Formula, Symmetry, Functional, Result
Ba2SiGe3, C222_1, GGA-PBEsol, average distance d_avg from Si to the 3 nearest atoms 2.500 Å
Si2Ge3C7, Cm, r²SCAN, average distance d_avg from Si to the 3 nearest atoms 2.168 Å; average distance d_avg from Ge to the 3 nearest atoms 2.022 Å
SrEuSi3Ge, Imm2, GGA-PBEsol, average distance d_avg from Si to the 3 nearest atoms 2.393 Å
Ta3Si3C5, Cm, GGA-PBEsol, average distance d_avg from Si to the 3 nearest atoms 1.903 Å